ωB97M-V/SMD//B3LYP-D4 predicts that the second intermediate in the aqueous cleavage of the Si-Si bond of Si(OH)2-Si on an edge of a ten-atom cage cut from silicon and capped with H, as on a (100) face (a cluster model of silicon) by OH⁻ with N(CH3)4⁺ (3 further explicit waters, etchant at 1 mol/L, its parts already together, associative path; at this point: with the bond broken and a new group on the center) has an IAO partial charge of the central Si of 1.54 e and an IAO charge q(Si) of the leaving atom of -0.41 e.

rev-vdW-DF2 gives the TaF* to Ta* + F* step over Si-terminated TaSi$_2$(10$\bar{1}$2) pre-covered by Cl at 3.9 per nm² (periodic surface cell of 1.53 square nanometres) (remark: this method missed its lab check on clean surfaces' barriers; an adsorbed state may be short-lived) an E$_{TS}$ − E(separately adsorbed products) of 0.12 eV.

GGA-PBEsol predicts that layered hexagonal AlN alloyed with Zn and W (12.5% and 4.17% of the cation sublattice, respectively), flat layers imposed (stress-free, Al$_{40}$Zn$_6$W$_2$N$_{48}$ SQS supercell, one configuration) (remark: not checked against measurements) has a lattice parameter a of 3.322 Å and a unit-cell parameter c of 4.247 Å.

rev-vdW-DF2 gives the band of the wag of H bonded to two B (mixed with the twist of BH2 bonded to B and N; wag of BH2 bonded to B and N; one mode per cell) at the reacting site after the step N-H* + B2H6 → N-B2H5* + H2 on (0001) surface of β-Si$_3$N$_4$ bearing 6.0 NH$_2$ and 6.0 NH per square nanometer (slab model with a cell area of 1.5 nm²) (remark: not checked against measurements; the product may have lower forms) an absolute IR intensity A per cell (E-field perpendicular to the surface) of 12 km/mol.

DD-r2SCAN gives Zn$_\text{Si}$-F$_\text{i}$ in diamond cubic Si (most stable geometry for each charge state) (remark: the spin is unsure) a relaxation volume at charge +1, Fermi level at the top of the valence band of 15.7 Å3, a charge-state +1 relaxation volume, Fermi level pinned to the conduction band edge of 13.0 Å3, a dΔE_f/dε for (001) in-plane biaxial strain (positive in tension), q = +1, ε$_F$ = 0 at the VBM of -123 meV/%, a strain derivative of the defect formation energy for uniaxial stress along [110] (tensile strain positive), charge state +1, E$_F$ at the VBM, minimum over defect orientations of -102 meV/% and a formation energy change per unit tensile strain under [110] uniaxial stress, highest value over orientations, q = +1, E$_F$ at the valence band maximum of -13 meV/%.

r2SCAN+rVV10 gives azabenzene on bare ZrN(100) (molecular adsorption, coverage 0.73 nm⁻²) a total Bader charge summed over the adsorbate atoms, net of nuclear charge of -1.32 e and a ΔΦ of 0.48 eV.

PBE0-D3(BJ)//ωB97X-D3(BJ) predicts that the gas-phase reaction Mo(MeCp)(CO)(NO) + SiH3NHSiH3 → MoH(N(SiH3)2)(MeCp)(CO)(NO) (second reactant: a molecular model of an imide bridge; surface modeled: silicon nitride) (remark: not checked against measurements) has a ΔH‡(298 K) relative to separated reactants on the singlet surface of -37.4 kJ mol⁻¹.

r²SCAN predicts that La$_\text{Al}$-La$_\text{Al}$ in alpha-Al$_2$O$_3$ (space group #167) (most stable geometry for each charge state) (remark: not checked against measurements) has a lowest eigenvalue of the elastic dipole tensor in charge state 0 (positive for lattice expansion) of 34.7 eV, an intermediate eigenvalue of the elastic dipole tensor in charge state 0 (positive for lattice expansion) of 67.3 eV and a P$_1$ in the 0 charge state (elastic dipole principal values ordered P$_1$ ≥ P$_2$ ≥ P$_3$, positive for dilatation of the crystal) of 70.9 eV.

harmonic transition-state theory on r2SCAN+rVV10//rev-vdW-DF2 gives the reaction HBr* → Br* + H* on Si/Ti-terminated C54-TiSi2(131) (axes a < b < c) (remark: the same calculation in rev-vdW-DF2 missed its lab check on barriers; probably too high; no saddle, as the path falls straight to the products) a log10 of the backward rate constant in site⁻¹ s⁻¹ at 300 °C and unit coverages of -1.1 and a base-10 logarithm of the reactive sticking coefficient at 300 °C of 0.0.

r2SCAN ΔSCF predicts that a hydroxyl's O at interstitial H (charge -1; with two electrons trapped on metals) in amorphous Ga-Zn-O with Ga:Zn = 2:1 (remark: a learned potential made the glass; some sites may ionize in a larger cell; some sites aren't minima in HSE06; most sites include a lasting rearrangement of the glass) has a 1σ of the O 1s CLS (N = 34 sites) of 0.50 eV.

HSE predicts that Ta on Al's site in wurtzite AlN (space group P63mc) (net spin 0 μB at charge +2 and 1 μB at charge +1) has a (+/2+) thermodynamic transition level above the valence band edge of 3.35 eV and a (+/2+) thermodynamic transition level below the conduction band edge of 2.25 eV.

r2SCAN+rVV10 predicts that the band of the bend of OH bonded to Si (mixed with the motion of the slab's own bonds; the lower in wavenumber of 2 such; one mode per cell) at the reacting site before the step O-H* + Si(nPr)Cl3 → O-Si(nPr)Cl2* + HCl on amorphous SiO2 with 4.1 OH per nm² (1.5 nm² cell) (remark: not checked against measurements; one small patch, and a learned potential made the glass; less sure, as it couples to atoms that were held) has an absolute IR intensity A per cell (E-field perpendicular to the surface) of 20 km/mol.

optB88-vdW//rev-vdW-DF2 gives the reaction Mo(C6H6)2(g) + 12 HCOOH(g) → Mo(s) + 24 CO(g) + 18 H2(g) (remark: this method missed its lab check, putting depositions too far uphill) a reaction energy (electronic) of 26.16 eV, a free energy change of the reaction at 200 °C, 1 bar of each gas of 1.90 eV, a free energy change of the reaction at 300 °C, 1 bar of each gas of -2.17 eV and a free energy change of the reaction at 400 °C, 1 bar of each gas of -6.26 eV.

r2SCAN with half a core hole predicts that an O atom (neighbours Zn at 1.87 Å (which has 3 O), Zn at 2.06 Å (4 O), In at 2.23 Å (5 O), In at 2.30 Å (5 O); 3.11 Å from the defect) at an O vacancy (charge +2; the missing O was bonded to 2 In and 2 Zn; nearest metals Zn at 2.3 Å, In at 2.3 Å, In at 2.4 Å, Zn at 2.9 Å and Zn at 3.2 Å) in amorphous In-Ga-Zn-O (In:Ga:Zn = 1:1:2) (broadened by 1 eV, energy scale aligned to the experimental peak of ZnO) (remark: such values missed their lab check; a learned potential made the glass; includes a lasting rearrangement of the glass) has an oxygen K-edge photoabsorption onset (defined by σ reaching 0.25 Mb) of 531.66 eV, a spectral centroid E$_c$ of the oxygen K-edge absorption in the range 528 to 548 eV of 538.30 eV, an E$_{peak}$ (O K-edge XAS, peak 1 of 4) of 533.8 eV, an O K-edge XAS peak position (peak 2 of 4) of 536.2 eV, an energy position of peak 3 of 4 in the O K-edge absorption spectrum of 538.8 eV and an O K-edge XANES peak energy (peak 4 of 4) of 543.4 eV.

r²SCAN gives interstitial H in ZnTe (space group F-43m) (charge +1, C3v symmetry, local vibrational mode: the 2nd highest of 2, a bend or wag of H across its bonds to Te and Zn, 2-fold degenerate) (remark: less sure, as it changed much with one k-point) a vibrational frequency in the harmonic approximation of 322 cm^-1 and a harmonic LVM frequency ω after D-for-H substitution at the defect of 241 cm^-1.

DD-PBE0 on HSE06 geometries gives Ru$_\text{Ge}$ in rutile GeO$_2$ (charge 0, spin 1, about D2h symmetry, nucleus: Ge with 6 O at 1.86 to 1.91 Å, 3.46 Å from the atom with the most spin, mean of 4 alike) (remark: the isotropic part lacks core polarization) an isotropic component of the germanium-73 hyperfine tensor of -1.19 MHz and a ⁷³Ge anisotropic hf coupling A$_{aniso}$ (A∥ = A$_{iso}$ + 2A_aniso) of -0.16 MHz.

binary-encounter-Bethe (BEB) theory on G0W0 levels//ωB97X-D3(BJ) predicts that gaseous (SiH3)2O (name: disiloxane) (remark: not checked against measurements) has an electron ionization (EI) cross-section peak energy of 70 eV.

harmonic transition-state theory on r2SCAN+rVV10//rev-vdW-DF2 gives the dissociation of adsorbed SiH$_3$Br to adsorbed SiH$_3$ and Br on Sc/Si-terminated ScSi(010) (unit cell with c < a < b) (remark: the same calculation in rev-vdW-DF2 missed its lab check on barriers; the saddle has no imaginary mode on a rigid slab; it probably has a faster way to split; the saddle is mainly another motion than the bond's breaking) a log₁₀ of the forward rate constant k$_f$ (s⁻¹) at 200 °C of 12.1, a log₁₀ of the forward rate constant k$_f$ (s⁻¹) at 300 °C of 12.1, a log₁₀ of the forward rate constant k$_f$ (s⁻¹) at 400 °C of 12.2, a log10 of the backward rate constant in site⁻¹ s⁻¹ at 300 °C and unit coverages of 0.2 and a base-10 logarithm of the reactive sticking coefficient at 300 °C of 0.0.

harmonic transition-state theory on rev-vdW-DF2 gives the reaction Ru(cymene)(chd)* → Ru(cyclo[CH2CHCHCHCHCH])(cymene)* + H* on Ru(0001) precovered with 7.5 O per nm² (1.59 nm² cell, chd: 1,3-cyclohexadiene, cymene: p-cymene) (remark: this method missed its lab check on clean surfaces' barriers; any barrier to entering the layer is left out; may be too fast, as any rise to the separated fragments isn't counted) a log₁₀ of the reaction probability per gas-surface collision at 300 °C, without blocking by the layer of 0.0.

r2SCAN on HSE06 geometries predicts that C on B's site next to a vacancy of N in h-BN (space group P63/mmc) (at the measured lattice, charge -1, spin 1/2, about C1 symmetry) (remark: this charge is never the stable one) has a sum of B atomic spin populations of 0.17 electrons, a sum of C atomic spin populations of 0.62 electrons and a sum of N atomic spin populations of 0.21 electrons.

r²SCAN predicts that O diffusing interstitially in MoN (space group #62) (O on a N site with the N atom pushed out at rest, highest saddle for 3D diffusion, O coordinated by 1 N, host N displaced from lattice sites) has a partial charge on oxygen from Bader analysis of -0.90 e and a Bader atomic volume of oxygen of 7.0 Å3.

DD-r2SCAN gives Ta$_\text{Hf}$-V$_\text{O}$ in ZrHfO$_4$ (space group #7) (chemically ordered alloy, most stable configuration at every charge state) (remark: not checked against measurements) a (0/+) thermodynamic transition level above the valence band edge of 4.91 eV, a dε(+1/0)/dP, referenced to the VBM of 11 meV/GPa and a pressure coefficient of E$_C$ − ε(+1/0) of 3 meV/GPa.

HISS predicts that O-site Cl in amorphous Ga-Zn mixed oxide ([Ga]:[Zn] = 1:5) (in place of an O atom that was bonded to four Zn atoms at 1.82, 2.05, 2.12 and 2.18 Å) (remark: a learned potential made the glass; not checked against measurements; one site in one model; one of its charges may have a lower form; includes a lasting rearrangement of the glass) has a (-/+) thermodynamic transition level below the conduction band edge of -0.44 eV.

HSE gives Al on Zr's site next to Y on Zr's site in monoclinic ZrO2 (space group P21/c) (charge -1, spin 1/2, about C1 symmetry, nucleus: Y with 7 O at 2.16 to 2.57 Å, part of the defect, 2.57 Å from the atom with the most spin) (remark: this charge is never the stable one; the isotropic part lacks core polarization) a ⁸⁹Y hyperfine A-tensor eigenvalue of smallest magnitude of -6.09 MHz, an intermediate-magnitude principal value of the ⁸⁹Y hyperfine tensor of -6.12 MHz and a ⁸⁹Y HFC principal value (largest in magnitude) of -11.6 MHz.